DFT results

| compound | symmetry | system | theory | remark | result |
|---|---|---|---|---|---|
| MgAgO2 | Cmmm | - | MS0 | - | density of electronic states g(E) within roughly 0.4 eV on either side of the Fermi level 0.256 states/eV per atom |
| Rh3AuZn4 | Pmmm | Li substituting for Zn (next to 4 Au and 4 Rh), 1 in 16 | GGA-PBEsol | - | density of electronic states g(E) within roughly 0.4 eV on either side of the Fermi level 0.418 states/eV per atom |
| MnFe4CoNi2 | P2/m | neutral manganese-on-nickel antisite, 32-atom cell | r²SCAN | - | density of electronic states g(E) within roughly 0.4 eV on either side of the Fermi level 0.861 states/eV per atom; spin polarization ratio near the Fermi energy -46.94 %; total spin moment m_s of the cell 69.71 μB; maximum spin magnetic moment on a single atom 3.224 μB |
| Ga6NAs4Sb | Cm | neutral As vacancy (site 2 of 4), 36-atom cell | r²SCAN | - | density of electronic states g(E) within roughly 0.4 eV on either side of the Fermi level 0.111 states/eV per atom |
| Au4InBi | Cmcm | lead atom occupying an indium lattice site, 25% Pb | r²SCAN | doubtful | density of electronic states g(E) within roughly 0.4 eV on either side of the Fermi level 0.318 states/eV per atom |
| Hf3NbMn8 | P3m1 | - | r²SCAN | doubtful | density of electronic states g(E) within roughly 0.4 eV on either side of the Fermi level 0.797 states/eV per atom; spin polarization ratio near the Fermi energy 0.15 %; maximum spin magnetic moment on a single atom 3.149 μB |
| CuNi3Al6 | Amm2 | - | HSE | - | density of electronic states g(E) within roughly 0.4 eV on either side of the Fermi level 0.159 states/eV per atom |
| D022 TiAl3 | I4/mmm | magnesium atom occupying a titanium lattice site, 20% Mg | r²SCAN+rVV10 | - | density of electronic states g(E) within roughly 0.4 eV on either side of the Fermi level 0.366 states/eV per atom |
| YZrZn | Cmcm | neutral zinc vacancy defect, 36-atom cell | r²SCAN | - | density of electronic states g(E) within roughly 0.4 eV on either side of the Fermi level 0.829 states/eV per atom |
| CaLa2Zn | P4/mmm | neutral calcium vacancy defect, 32-atom cell | GGA-PBEsol | - | density of electronic states g(E) within roughly 0.4 eV on either side of the Fermi level 1.229 states/eV per atom |
| Ta3NbNi2Si4 | Cm | - | BLYP | - | density of electronic states g(E) within roughly 0.4 eV on either side of the Fermi level 0.310 states/eV per atom |
| TiV5Sb2 | P-4m2 | In substituting for Sb, 1 in 8 | GGA-PBEsol | - | density of electronic states g(E) within roughly 0.4 eV on either side of the Fermi level 1.186 states/eV per atom |